Simulation summary

We ran PET-OMat-S (machine-learned potential) on MgCd3Zn2Te2S4 (Cm) and found that its B_0 is 48 GPa.

We ran DFT-PBEsol on intermetallic Ta3W4 (I4/mmm) and found that its B_0 is 269 GPa.

We ran MACE-MPA-0 (machine-learned potential) on Cu2Zn3HgB2Se8 (C2) and found that its B_0 is 66 GPa.

When Ag7AuAl2Sb (silver gold aluminum antimonide) (Cm) is calculated with DFT-PBEsol, the B_0 is 110 GPa.

When In2TeS (Pmn2_1) is calculated with PET-MAD-S 1.6+D3(BJ) (machine-learned potential), the B_0 is 30 GPa.

We ran PET-MAD-S 1.6 (machine-learned potential) on AgCdHgBSe4 (I-4) and found that its B_0 is 59 GPa.

We ran MACE-MPA-0 (machine-learned potential) on MgCu2SiTeS3 (Pmn21) and found that its B_0 is 59 GPa.

When RbCrSe2 (R3m) is calculated with DFT-HSE06, the B_0 is 47 GPa.

When intermetallic Ba2Ir2AlIn7 (P2/m) is calculated with DFT-PBEsol, the B_0 is 61 GPa.

We ran PET-MAD-S 1.6 (machine-learned potential) on BeZn3TeS3 (R3m) and found that its B_0 is 70 GPa.

We ran MACE-MPA-0 (machine-learned potential) on ZrRh3Ge2 (zirconium rhodium germanide) (P6_3/mmc) and found that its B_0 is 204 GPa.

We ran SevenNet-0+D3(BJ) (machine-learned potential) on ZrHf2Se6 (zirconium hafnium selenide) (P-31m) and found that its B_0 is 36 GPa.

We ran PET-OMat-S (machine-learned potential) on intermetallic Nb5VIrAu (Pmm2) and found that its B_0 is 195 GPa.

We ran DFT-r2SCAN on intermetallic MnGaSn (I4/mmm) (remark: doubtful) and found that its B_0 is 61 GPa.

When intermetallic WNi2 (Immm) is calculated with DFT-PBEsol, the B_0 is 279 GPa.

We ran PET-OMat-S (machine-learned potential) on intermetallic MgHfNiZn (F-43m) and found that its B_0 is 105 GPa.